bixbyite indium oxide, Te-on-O substitution, total magnetic moment 1 μB for q = +5 and 0 μB for q = +4 | HISS (remark: one charge is never the lowest (negative U); it has rearranged away from the named sites; an unsure charge correction; the host also self-traps holes; such barriers missed their lab check, and real ones can be far lower) | classical capture barrier from the configuration-coordinate curves (hole capture at charge +4): 0.00 eV | Marcus capture barrier (hole capture at charge +4): 0.00 eV
bare rutile SnO2(110), ordered monolayer of the phosphonic acid C2H7O3P (R-PO(OH)2 → RPO3H* + H*, R = ethyl, H* on a surface anion), 4.66 molecules/nm², 2 per cell | BEEF-vdW on rev-vdW-DF2 geometries (remark: not checked against measurements; sensitive to the slab's thickness; not every molecule is bonded to the surface) | reaction energy per molecule (from the uncoated surface and the gas, negative if favourable): -2.12 eV
the aqueous cleavage of the Si-N bond of SiCl(OH)2-NHSiH3 (a cluster model of nitride with leftover Cl) by H2F3⁻, 3 further explicit waters, etchant at 1 mol/L, associative path | LC-ωPBE-D3(BJ)/SMD//B3LYP-D4 (remark: this method missed its lab check; ωB97M-V's Si-N barriers are far below those from measured etch rates) | Gibbs energy barrier at 25 °C (largest rise from the reactants or any minimum reached first): 41.0 kJ/mol | log10 of the Eyring rate per bond in s⁻¹ (25 °C, 1 mol/L of etchant): 5.6
bare α-Al2O3(0001), etch step CF3I(g) → CF3 (on 1 O) + I (on 1 Al), with the surface's O-Al and O-Al formed (CF3I breaking its C-I bond), 1.37 nm² cell | HSE06-D3(BJ)//r²SCAN+rVV10 (remark: the saddle may be that of another motion) | calculated gap of the thin slab with its surface states (at the transition state): 1.07 eV